Calculated properties

When a C atom (in CH3; bonded to 3 H, and to 3 Cu of the surface) of the adsorbed product of the step AlMe3 → AlMe2* + Me* on clean Cu(111) surface (coverage 1.14 × 10¹⁴ cm⁻²) is calculated with r²SCAN ΔSCF on r²SCAN+rVV10 geometries (remark: not checked against measurements; the product may have lower forms), the core-level C 1s binding-energy shift (relative to C bonded to 3 H and Al in gaseous AlMe3, after adding the adsorbate-free surface's work function) is -1.00 eV, the initial-state part of the C 1s shift (relative to C bonded to 3 H and Al in gaseous AlMe3, after adding the adsorbate-free surface's work function) is 2.26 eV and the final-state (screening) part of the C 1s shift (relative to C bonded to 3 H and Al in gaseous AlMe3, after adding the adsorbate-free surface's work function) is -3.26 eV.

We ran RPBE ΔSCF on r²SCAN+rVV10 geometries on a C atom (bonded to 2 H and 2 C; C-C 1.51 to 1.52 Å) of intact adsorbed BuNH2 on clean W(110) surface (coverage 0.88 × 10¹⁴ cm⁻²) (remark: not checked against measurements) and found that its core-level C 1s binding-energy shift (relative to C bonded to 2 H and 2 C in gaseous BuNH2, 1.52 and 1.53 Å from its heavy neighbours, after adding the adsorbate-free surface's work function) is -0.76 eV.

When a C atom (in a molecule with no bond to the surface; bonded to 3 C and Ir) of intact adsorbed (1,5-cyclooctadiene)(ethylcyclopentadienyl)iridium on α-cristobalite SiO₂(101) slab with single (Q3) silanols at a coverage of 4.9 nm⁻² (coverage 0.61 × 10¹⁴ cm⁻²) is calculated with HSE06 ΔSCF on r²SCAN+rVV10 geometries (remark: not checked against measurements), the core-level C 1s binding-energy shift (relative to C bonded to 3 C and Ir in gaseous Ir(EtCp)(cod)) is 0.22 eV.

We ran HSE06 ΔSCF on r²SCAN+rVV10 geometries on a C atom (bonded to O and 2 C) of intact adsorbed hexafluoroacetylacetone (enol) on F-terminated monoclinic HfO₂(001) (7.6 bridging F/nm²) (coverage 0.95 × 10¹⁴ cm⁻²) (remark: not checked against measurements; one of several forms of this termination; the surface is metastable, as it has a lower form; at best metastable, as a reacted form is lower) and found that its core-level C 1s binding-energy shift (relative to C bonded to O and 2 C in gaseous Hhfac, 1.23, 1.43 and 1.54 Å from its heavy neighbours) is -2.25 eV.

We ran PBEsol ΔSCF on r²SCAN+rVV10 geometries on a C atom (in CH2O; bonded to 2 H and O, and to Ir of the surface) of the adsorbed product of the step OMe* → H2C=O* + H* (earlier: OMe is adsorbed alone) on bare Ir(111) (coverage 0.98 per nm²) (remark: not checked against measurements; the product may have lower forms) and found that its core-level C 1s binding-energy shift (relative to C bonded to 3 H and O in gaseous MeOH, after adding the adsorbate-free surface's work function) is -2.38 eV.

When a C atom (bonded to 3 H and O) of intact adsorbed SiMe3(OMe) on bare Ge(100) in the p(2×2) buckled-dimer reconstruction (coverage 0.78 × 10¹⁴ cm⁻²) is calculated with HSE06 ΔSCF on r²SCAN+rVV10 geometries (remark: not checked against measurements), the core-level C 1s binding-energy shift (relative to C bonded to 3 H and O in gaseous SiMe3(OMe)) is -0.62 eV.

We ran PBEsol ΔSCF on r²SCAN+rVV10 geometries on a C atom (in C5H7O2; bonded to 3 H and C; one of 2 alike) of reacted acetylacetone (enol) (split into C5H7O2 (on Mo) and H (on Mo)) on half-monolayer (2×1) phase of O in triply coordinated sites on Mo(110) (coverage 0.89 × 10¹⁴ cm⁻²) (remark: not checked against measurements; other products may be lower) and found that its core-level C 1s binding-energy shift (relative to C bonded to 3 H and C in gaseous Hacac, a mean over 2 such atoms, after adding the adsorbate-free surface's work function) is -0.72 eV.

We ran PBEsol ΔSCF on r²SCAN+rVV10 geometries on a C atom (in C5H4; bonded to H and 2 C, and to Ru of the surface; C-C 1.41 to 1.47 Å, C-surface Ru 2.46 Å; one of 2 alike) of the adsorbed product of the step C5H5* → C5H4* + H* (earlier: Cp is adsorbed alone) on bare Ru(0001) (coverage 0.99 per nm²) (remark: not checked against measurements; the product may have lower forms) and found that its core-level C 1s binding-energy shift (relative to C bonded to H and 2 C in gaseous CpH, C-C 1.35 to 1.46 Å, after adding the adsorbate-free surface's work function) is -1.06 eV.

When a C atom (bonded to 3 H and Si; one of 3 alike) of intact adsorbed SiMe3Cl on clean InP(110) surface (coverage 0.68 × 10¹⁴ cm⁻²) is calculated with HSE06 ΔSCF on r²SCAN+rVV10 geometries (remark: not checked against measurements), the core-level C 1s binding-energy shift (relative to C bonded to 3 H and Si in gaseous SiMe3Cl) is -0.28 eV.

We ran HSE06 ΔSCF on r²SCAN+rVV10 geometries on a C atom (bonded to 3 H and S) of intact adsorbed MeSH on clean (101)-oriented anatase-type TiO₂ surface (coverage 0.86 × 10¹⁴ cm⁻²) (remark: not checked against measurements) and found that its core-level C 1s binding-energy shift (relative to C bonded to 3 H and S in gaseous MeSH) is -0.45 eV.

When a C atom (in C4H13AlNO; bonded to 2 H, N and C) of the adsorbed product of the step O-AlH2(NEtMe2)* + H2O → O-AlH(OH)(NEtMe2)* + H2 (earlier: AlH3(NEtMe2) binds at O-H and loses H as H2) on hydroxylated α-Al₂O₃(0001) (15.3 bridging OH/nm²) (coverage 0.73 × 10¹⁴ cm⁻²) is calculated with PBEsol ΔSCF on r²SCAN+rVV10 geometries (remark: not checked against measurements; the product may have lower forms), the core-level C 1s binding-energy shift (relative to C bonded to 2 H, N and C in gaseous AlH3(NEtMe2)) is -2.03 eV.

We ran r²SCAN ΔSCF on r²SCAN+rVV10 geometries on a C atom (bonded to 3 H and O) of intact adsorbed MeOH on bare 4H-SiC(11-20) (coverage 0.93 per nm²) (remark: not checked against measurements; at best metastable, as a reacted form is lower; less sure, as electrons probably drifted into a level that the hole pulls down) and found that its core-level C 1s binding-energy shift (relative to C bonded to 3 H and O in gaseous MeOH) is -0.30 eV and its final-state (screening) part of the C 1s shift (relative to C bonded to 3 H and O in gaseous MeOH) is -1.91 eV.

We ran PBEsol ΔSCF on HSE06 geometries on a C atom (bonded to 2 H at 1.09 Å and 2 Si at 1.94 to 1.96 Å; bonded to the added H; 1.3 Å into the amorphous SiO2 from the interface at the Si face (0001) of 4H-SiC) at interstitial H (charge +1; 1.5 Å into the amorphous SiO2 from the interface at the Si face (0001) of 4H-SiC) in a stack of nitrided SiO₂ film on the polar 4H-SiC surfaces (remark: atoms' shifts narrowly missed their lab check; one small model of the interface; includes a wider rearrangement of the stack; atoms move off their sites) and found that its core-level C 1s binding-energy shift (relative to the same atom without the defect) is 0.46 eV, its initial-state part of the C 1s shift (relative to the same atom without the defect) is -0.35 eV and its final-state (screening) part of the C 1s shift (relative to the same atom without the defect) is 0.81 eV.

When a C atom (in C5HF6O2; bonded to 3 F and C; C-F 1.33 to 1.38 Å, C-C 1.53 Å) of reacted hexafluoroacetylacetone (enol) (split into C5HF6O2 (on Y) and H (on O)) on fluorinated (111)-oriented bixbyite Y₂O₃ surface with 3.1 μ-F per nm² (coverage 0.52 × 10¹⁴ cm⁻²) is calculated with r²SCAN ΔSCF on r²SCAN+rVV10 geometries (remark: not checked against measurements; other products may be lower; less sure, as electrons probably drifted into a level that the hole pulls down), the core-level C 1s binding-energy shift (relative to C bonded to 3 F and C in gaseous Hhfac, 1.32, 1.34, 1.35 and 1.54 Å from its heavy neighbours) is -1.04 eV and the final-state (screening) part of the C 1s shift (relative to C bonded to 3 F and C in gaseous Hhfac, 1.32, 1.34, 1.35 and 1.54 Å from its heavy neighbours) is -1.13 eV.

We ran r²SCAN ΔSCF on r²SCAN+rVV10 geometries on a C atom (in C9H17N2Zr; bonded to H, 2 C and Zr; one of 5 alike) of reacted ZrCp(NMe2)3 (split into C9H17N2Zr (on Al and N) and C2H6N (on Al)) on clean AlN(101̄0) surface (coverage 0.59 × 10¹⁴ cm⁻²) (remark: not checked against measurements; other products may be lower) and found that its core-level C 1s binding-energy shift (relative to C bonded to H, 2 C and Zr in gaseous ZrCp(NMe2)3) is 0.33 eV, its initial-state part of the C 1s shift (relative to C bonded to H, 2 C and Zr in gaseous ZrCp(NMe2)3) is 1.34 eV and its final-state (screening) part of the C 1s shift (relative to C bonded to H, 2 C and Zr in gaseous ZrCp(NMe2)3) is -1.01 eV.

When a C atom (bonded to 3 H and Si; one of 3 alike) of intact adsorbed SiHMe3 on hydroxylated monoclinic ZrO2(-111), with 4.5 bridging OH per nm² (coverage 0.75 per nm²) is calculated with HSE06 ΔSCF on r²SCAN+rVV10 geometries (remark: not checked against measurements), the core-level C 1s binding-energy shift (relative to C bonded to 3 H and Si in gaseous SiHMe3) is -0.55 eV.

We ran PBEsol ΔSCF on r²SCAN+rVV10 geometries on a C atom (in CO; bonded to O, and to 3 Pd of the surface) of reacted Mo(CO)6 (split into C5MoO5 (on Pd) and CO (on Pd)) on clean Pd(111) surface (coverage 0.95 × 10¹⁴ cm⁻²) (remark: not checked against measurements; other products may be lower) and found that its core-level C 1s binding-energy shift (relative to C bonded to O and Mo in gaseous hexacarbonylmolybdenum, after adding the adsorbate-free surface's work function) is -2.26 eV.

We ran PBEsol ΔSCF on r²SCAN+rVV10 geometries on a C atom (in CH3; bonded to 3 H, and to Pt of the surface; one of 2 alike) of reacted AlMe3 (split into CH3Al (on Pt) and 2 × CH3 (on Pt)) on clean Pt(111) surface (coverage 0.94 × 10¹⁴ cm⁻²) (remark: not checked against measurements; other products may be lower) and found that its core-level C 1s binding-energy shift (relative to C bonded to 3 H and Al in gaseous AlMe3, after adding the adsorbate-free surface's work function) is -0.69 eV.

We ran CCSD(T) with a fixed core hole on r²SCAN+rVV10 geometries on a C atom (bonded to 3 H and Si; one of 3 alike) of gaseous aminotrimethylsilane (SiMe3(NH2)) (single molecule in vacuum) and found that its core-level C 1s binding-energy shift (relative to C bonded to 4 H in gaseous CH4) is -1.10 eV.

We ran r²SCAN ΔSCF on r²SCAN+rVV10 geometries on a C atom (bonded to 2 H, O and C) of intact adsorbed BuOH on clean Co(0001) surface (coverage 1.19 × 10¹⁴ cm⁻²) (remark: not checked against measurements) and found that its core-level C 1s binding-energy shift (relative to C bonded to 2 H, O and C in gaseous BuOH, after adding the adsorbate-free surface's work function) is -0.62 eV, its initial-state part of the C 1s shift (relative to C bonded to 2 H, O and C in gaseous BuOH, after adding the adsorbate-free surface's work function) is 1.58 eV and its final-state (screening) part of the C 1s shift (relative to C bonded to 2 H, O and C in gaseous BuOH, after adding the adsorbate-free surface's work function) is -2.20 eV.

When a C atom (bonded to 2 H, C and Zn; one of 2 alike) of intact adsorbed ZnEt2 on hydroxylated (111)-oriented MgO slab with 13.1 bridged OH groups per nm² (coverage 1.09 × 10¹⁴ cm⁻²) is calculated with HSE06 ΔSCF on r²SCAN+rVV10 geometries (remark: not checked against measurements), the core-level C 1s binding-energy shift (relative to C bonded to 2 H, C and Zn in gaseous ZnEt2) is -2.72 eV.

We ran PBEsol ΔSCF on r²SCAN+rVV10 geometries on a C atom (bonded to H, O and 2 C) of intact adsorbed AlMe2(OiPr) on clean (0001) surface of β-Si₃N₄ (coverage 0.67 × 10¹⁴ cm⁻²) (remark: not checked against measurements; the surface is metastable, as it has a lower form; at best metastable, as a reacted form is lower) and found that its core-level C 1s binding-energy shift (relative to C bonded to H, O and 2 C in gaseous AlMe2(OiPr)) is 0.83 eV.

We ran r²SCAN ΔSCF on r²SCAN+rVV10 geometries on a C atom (bonded to 3 H and C; one of 3 alike) of intact adsorbed tBuOH on clean Rh(111) surface (coverage 1.01 × 10¹⁴ cm⁻²) (remark: not checked against measurements) and found that its core-level C 1s binding-energy shift (relative to C bonded to 3 H and C in gaseous tBuOH, after adding the adsorbate-free surface's work function) is -0.80 eV, its initial-state part of the C 1s shift (relative to C bonded to 3 H and C in gaseous tBuOH, after adding the adsorbate-free surface's work function) is 1.39 eV and its final-state (screening) part of the C 1s shift (relative to C bonded to 3 H and C in gaseous tBuOH, after adding the adsorbate-free surface's work function) is -2.19 eV.

We ran PBEsol ΔSCF on r²SCAN+rVV10 geometries on a C atom (bonded to 3 F and C; one of 2 alike) of intact adsorbed hexafluoroacetylacetone (enol) on clean RuAl(110) surface (coverage 1.00 × 10¹⁴ cm⁻²) (remark: not checked against measurements) and found that its core-level C 1s binding-energy shift (relative to C bonded to 3 F and C in gaseous Hhfac, a mean over 2 such atoms, after adding the adsorbate-free surface's work function) is -2.58 eV.